Formula & Symmetry & System & Method & Remark & Result \\
\hline
HfZrSi2 & P21/c & - & GGA-PBEsol & - & N(E) within ~0.4 eV of E$_F$ 0.291 states/eV per atom \\
hexagonal InB$_2$As$_3$ & P$\bar{6}$m2 & - & r²SCAN+D4 & - & N(E) within ~0.4 eV of E$_F$ 0.278 states/eV per atom \\
orthorhombic Mn$_2$PtPd & Pmmm & - & GGA-PBEsol & doubtful: the run may have ended in a false, metastable or unconverged electronic or spin state & N(E) within ~0.4 eV of E$_F$ 0.572 states/eV per atom \\
Hf4Co7Ge6 & Im-3m & +1.5% biaxial strain in the (110) plane, other dimensions held & GGA-PBE & - & N(E) within ~0.4 eV of E$_F$ 0.504 states/eV per atom; strain energy E$_s$ 7.203 meV atom⁻¹ \\
tetragonal RuCo$_2$Ni$_2$Si$_{10}$ & I4mm & under 12 GPa pressure & GGA-PBEsol & - & N(E) within ~0.4 eV of E$_F$ 0.260 states/eV per atom \\
trigonal ordered W$_{0.75}$Mo$_{0.25}$B$_2$ & P3m1 & - & rSCAN & - & N(E) within ~0.4 eV of E$_F$ 0.270 states/eV per atom \\
monoclinic WRe$_3$S$_3$Se$_5$ & Pm & - & PBE+D3(BJ) & - & N(E) within ~0.4 eV of E$_F$ 0.357 states/eV per atom \\
Mo2C & Pbcn & +3% biaxial strain in the (001) plane, other dimensions held & r²SCAN & - & N(E) within ~0.4 eV of E$_F$ 0.590 states/eV per atom \\
orthorhombic TaMo$_3$S$_8$ & Pmm2 & - & GGA-PBE & - & N(E) within ~0.4 eV of E$_F$ 0.222 states/eV per atom \\
monoclinic WMo$_7$Ir$_5$Pt$_3$ & Pm & - & r²SCAN+rVV10 & - & N(E) within ~0.4 eV of E$_F$ 0.558 states/eV per atom \\
pyrite-type platinum diantimonide & - & - & GGA-PBE & - & N(E) within ~0.4 eV of E$_F$ 0.174 states/eV per atom \\
tetragonal ordered Sn$_{0.25}$Ge$_{0.75}$ & I$\bar{4}$2d & - & WC & - & N(E) within ~0.4 eV of E$_F$ 0.067 states/eV per atom \\